## CoCrAs2 (space group Pmn2_1), (010) face, 10.7 Å thin film
PBEsol results
WF: 4.7 eV

## Sc2Ru3In (space group Cmmm), (100) face, 6.6 Å thin film
HSE06 results
WF: 4.3 eV

## WTiSiGe3 (space group C2), (100) face, 4.2 Å thin film
r2SCAN results
WF: 4.7 eV

## LaHfGe3 (space group P6_3/mmc), (11-20) face, 9.6 Å thin film
r2SCAN results
WF: 4.1 eV

## Ti2Ni2Al (space group P4/mbm), (100) face, 13.4 Å thin film
PBEsol results
WF: 3.9 eV

## HfNb2Si2, (100) thin film, thickness: approx. 10 Å, indexing: ordered cell, substitution: Ta for outermost Nb
mBEEF results
WF: 4.3 eV

## Hf3Pd2NiGaAl2, (010) film, about 12 Å thick ({10-10} on the underlying hexagonal axes), with Au for the outermost Pd
vdW-DF-cx results
WF: 4.3 eV

## CaAuBi2 (space group P4/nmm), (100) surface, 11.7 Å film
LDA results
WF: 4.1 eV

## Mg2YAg (space group F-43m), (110) surface, 7.4 Å film
PBEsol results
WF: 3.6 eV

## RhZn8 (space group I4/mmm), (100) surface, 8.2 Å film
PBEsol results
WF: 4.0 eV

## Au2In (space group Cmc2_1), (100) face, 6.6 Å thin film
PBEsol results
remark: doubtful: the cells may differ in a second way, such as a distortion that only some of them made, so their differences needn't come from the stated change
WF: 4.6 eV

## HfTe (space group P-6m2), (11-20) face, 5.5 Å thin film
r2SCAN results
WF: 3.7 eV

## CoCu4Al5 (space group C2/m), (100) surface, 10.0 Å film
PBEsol results
WF: 4.2 eV

## Nb2WMo (space group P4/mmm), (110) surface, 6.8 Å film
PBEsol results
WF: 4.7 eV

## Y2Sb (space group Pnma), (010) face, 8.6 Å thin film
PBEsol results
WF: 3.3 eV

## Pd2AsTe (space group P21/c), (010) surface, 9.7 Å film
PBEsol results
WF: 4.9 eV

## Ba3Sr4 (space group I4/mmm), (101) face, 9.5 Å thin film
HSE06 results
WF: 2.4 eV

## Ti2Te2P (space group R-3m), 2D sheet, 1L
r2SCAN+D3(BJ) results
WF: 5.0 eV

## HfTiN2 (space group P63/mmc), (11-20) surface, 7.7 Å film
optB88-vdW results
WF: 3.7 eV

## Pt3Ag (space group R-3m), (11-20) face, 5.5 Å thin film
HSE06 results
WF: 5.2 eV

## YScSi (space group I4/mmm), (100) face, 8.3 Å thin film
PBEsol results
WF: 3.2 eV

## BaSrAg2Zn2 (space group P-3m1), (11-20) surface, 9.2 Å film
r2SCAN results
WF: 3.0 eV

## Au2Ag3 (space group Fdd2), (010) surface, 10.5 Å film
PBEsol results
remark: doubtful: a label or description may not fit the structure that was computed
WF: 4.4 eV

## ScPd6Ga2 (space group C2/m), (010) face, 6.7 Å thin film
OFR2 results
WF: 4.4 eV

## PdSnSe2 (space group R-3m), (11-20) face, 3.9 Å thin film
HSE06 results
WF: 4.7 eV

## BaLa8Ir4 (space group C2/m), (110) face, 12.3 Å thin film
HSE06 results
WF: 2.6 eV

## Y6MnAs2 (space group P-62m), (10-10) face, 13.5 Å thin film
PBEsol results
WF: 3.0 eV

## CoNiCu (space group P4/nmm), (100) face, 4.9 Å thin film
rev-vdW-DF2 results
WF: 4.7 eV

## Sc3In2Se6 (space group C2/m), (010) surface, 17.3 Å film
PBEsol results
WF: 5.0 eV

## Sc4Rh2CuZn (space group R-3m), (10-10) face, 5.3 Å thin film
r2SCAN results
WF: 3.4 eV

## Cu7In6 (space group R-3m), (10-11) face, 8.9 Å thin film
HSEsol results
WF: 4.3 eV

## Ni2CuIn (space group I4/mmm), (100) surface, 5.8 Å film
optB88-vdW results
WF: 4.4 eV